Computed values

| Crystal | Case | Functional | Length of the Si–N bond to the leaving group [Å] | Imaginary frequency (absolute value) [cm^-1] | Forming Si–O bond distance [Å] | Attack angle relative to the bond to the leaving group [deg] |
|---|---|---|---|---|---|---|
| third transition state in the aqueous cleavage of the Si-N bond of Si(NH2)F2-NHSiH3 (a cluster model of silicon nitride) by F⁻ with NH4⁺ | 3 further explicit waters, etchant at 1 mol/L, its parts already together, associative path; at this point: Si-O forms and H transfer | B3LYP-D4/C-PCM | 1.729 | 64 | 2.720 | 80 |